{"formula": "S solute at the bcc Mo Σ13 (510)[001] STGB", "case": "1.32 solute atoms per nm²", "xc": "RPBE", "remark": "the same calculation in r2SCAN missed its lab check", "segregation energy from its most stable site in bulk Mo (negative if bound) (most stable site) [eV]": -2.63}